## bare Ru(0001) versus amorphous HfO2 with 6.7 OH per nm², initial uptake of tetrakis(dimethylamido)hafnium after the inhibitor 1,3-dimethylimidazol-2-ylidene (100 Pa; a full layer wherever it stays), precursor at 10 Pa
transition-state theory on r2SCAN+rVV10 (no better than guessing on published processes) results
remark: this method missed its lab check on sticking probabilities; first steps on ideal surfaces, not a film's selectivity; one patch of a glass that a learned potential made; this approach missed its lab check on selectivity; uptake on Ru(0001) is rough
lg of the substrate-to-substrate uptake rate ratio, Ru(0001) divided by HfO$_2$, T = 150 °C: -36.3
lg of the substrate-to-substrate uptake rate ratio, Ru(0001) divided by HfO$_2$, T = 250 °C: -31.4
lg of the substrate-to-substrate uptake rate ratio, Ru(0001) divided by HfO$_2$, T = 350 °C: -28.0